DFT results

Formula, System, Method, Lowest Hirshfeld atomic spin density among the O atoms, Highest Hirshfeld spin population among the oxygen atoms
gaseous CF3OO, name: trifluoromethylperoxyl radical, ωB97X-D3(BJ), 0.25, 0.73